Calculated properties

[PBE+D3(BJ)] rhombohedral AuAgO8Br2 (space group R3m, no. 160), at 1.5 GPa: change in volume = -14.76 %
[LDA] InAlSb2 (space group P-4m2), at 8 GPa: change in volume = -11.03 %
[PBE] 2H-SiC (space group P63mc), at 5 GPa: change in volume = -2.220 %
[PBE] rhombohedral ordered LiCl0.75Br0.25 (space group R-3m, no. 166), at 2 GPa: change in volume = -5.673 %